Crystal & Space group & Case & Theory & Remark & Result \\
\hline
monoclinic Ag5Au6Ge & C2/m, #12 & (010)-oriented surface, 8.6 Å thick layer & DFT (PBEsol) & - & work function φ 4.59 eV \\
orthorhombic ZnGeSbP & I212121, #24 & - & optB88-vdW & - & θ_D^el 287.8 K \\
monoclinic Ga9In2Zn10Cu3La6 & P2, #3 & far configuration & hybrid DFT (HSE06) & doubtful: the average over energy may be far from the value at the Fermi level itself, and can even change the other way & density of electronic states g(E) within roughly 0.4 eV on either side of the Fermi level 0.316 states/eV per atom \\
tetragonal Cu2CaSb2O4Se2 & I4/mmm, #139 & Se_{i}^0, supercell of 44 atoms & DFT (LDA) & - & density of electronic states g(E) within roughly 0.4 eV on either side of the Fermi level 0.279 states/eV per atom \\
monoclinic Ni4Pd3IrSi8 & Cm, #8 & - & r2SCAN+rVV10 & - & density of electronic states g(E) within roughly 0.4 eV on either side of the Fermi level 0.280 states/eV per atom \\
rhombohedral PdPt4S8 & R-3m, #166 & V_{S}^0 (3-fold site), supercell of 26 atoms & DFT (r2SCAN) & - & mean radial shift ⟨Δr⟩ of the defect's first neighbours (negative if inward) 0.019 Å; maximum host-atom displacement Δr_max 0.035 Å \\
β1-Cu3Al & Fm-3m & W substituting for Cu (next to 4 Al and 4 Cu), 1 in 24 & hybrid DFT (HSE06) & - & density of electronic states g(E) within roughly 0.4 eV on either side of the Fermi level 0.275 states/eV per atom \\
rhombohedral GeSb2Te4 (GST124) & R3m, #160 & Ag_{Sb} (site 2 of 2), 1/8 substitution & mBEEF & doubtful: it includes the strain energy of another functional's geometry & energy of substitution 0.45 eV \\
Cu3AsSe4 & I-42m & Mo substituting for As, 1 in 4 & r2SCAN+SOC & - & density of electronic states g(E) within roughly 0.4 eV on either side of the Fermi level 0.328 states/eV per atom \\
tetragonal ordered Hg0.5Zn0.5O & I-42d, #122 & - & DFT (LDA) & - & computed HOMO-LUMO gap 0.000 eV \\
orthorhombic Pt5Sc2Ge & Pbam, #55 & Hf_{Sc}, 1/8 substitution & r2SCAN+D3(BJ) & - & energy of substitution 0.76 eV \\
In3GaSb3As & Pm & - & hybrid DFT (HSE06) & - & ΔE_f -0.18 eV atom⁻¹ \\
tetragonal Cu5AgNi & I4mm, #107 & (100)-oriented surface, 6.6 Å thick layer & hybrid DFT (HSE06) & - & density of electronic states g(E) within roughly 0.2 eV on either side of the Fermi level 0.275 states/eV per atom \\
tetragonal NiCuSrP2 & I-4m2, #119 & - & DFT (r2SCAN) & - & density of electronic states g(E) within roughly 0.2 eV on either side of the Fermi level 0.300 states/eV per atom \\
Y8As3PS4 & R-3m & neutral S vacancy (site 2 of 2), 32-atom cell, from the pure elements & SevenNet-0 (machine-learned potential) & - & E_form 4.64 eV \\
tetragonal Al6GaYN8 & P-42m, #111 & V_{Al}^0 (site 2 of 3), supercell of 32 atoms & r2SCAN+D3(BJ) & - & total spin magnetic moment of the cell 3 μB; highest spin magnetic moment among all atomic sites 0.522 μB \\
orthorhombic MoTiW2Si4 & Pmm2, #25 & V_{Ti}^0 (next to 6 Si, 2 Ti and 4 W), supercell of 32 atoms & r2SCAN+SOC & - & density of electronic states g(E) within roughly 0.4 eV on either side of the Fermi level 0.425 states/eV per atom \\
rhombohedral AgGaTe2 (silver gallium telluride) & R3m, #160 & (11-20)-oriented surface, 6.7 Å thick layer & DFT (r2SCAN) & - & mean NN distance 2.601 Å; film thickness measured between the outermost atomic centers 5.370 Å; minimum atomic pair distance r_min 2.502 Å \\
TaSn2S4Se2 & C2/m & - & r2SCAN+D3(BJ) & - & density of electronic states g(E) within roughly 0.4 eV on either side of the Fermi level 0.242 states/eV per atom \\
Ni2GeO4 & Fd-3m & Sc substituting for Ni, 1 in 8 & DFT (r2SCAN) & - & energy of substitution -4.48 eV \\
L12 trinickel silicide & - & Cr_{Ni}, 1/24 substitution & DFT (r2SCAN) & - & unit-cell edge length a 3.478 Å; average bond length at the dopant site (12 nearest neighbors) 2.488 Å; per-atom volume change ΔV/V_0 1.213 % \\
hexagonal Sn3AgZr5 & P63/mcm, #193 & Ga_{Sn}, doped with 16.7% gallium & DFT (PBEsol) & - & density of electronic states g(E) within roughly 0.4 eV on either side of the Fermi level 0.742 states/eV per atom \\
hexagonal BiCo3La3 & P63/m, #176 & - & hybrid DFT (HSE06) & - & density of electronic states g(E) within roughly 0.4 eV on either side of the Fermi level 0.438 states/eV per atom; spin polarisation in the vicinity of the Fermi level -24.63 %; highest spin magnetic moment among all atomic sites 1.952 μB \\
tetragonal Au6PdMg & I4/mmm, #139 & (100)-oriented surface, 4.0 Å thick layer & PET-OMAD-S (machine-learned potential) & - & E_surf 1.31 J m-2 \\